First-principles data

When ZrHfSe2S2 (P2/m) is calculated with r2SCAN+rVV10, the cell volume per atom is 24.1 Å^3/atom.

We ran r²SCAN on the β-molybdenum monoboride(111) surface and found that its surface formation energy is 2.63 J m-2.

We ran r²SCAN on MnSr2OS3 (P1) and found that its maximum atomic magnetic moment μ_max is 4.18 Bohr magnetons and its magnetic energy difference ΔE = E_other − E_FM (lowest-energy other order) is -141 meV per magnetic atom.

When the Pd7CoY8Sb8(110) surface (F-43m) (NM calculation) is calculated with r2SCAN+rVV10, the surface formation energy is 1.45 J m-2.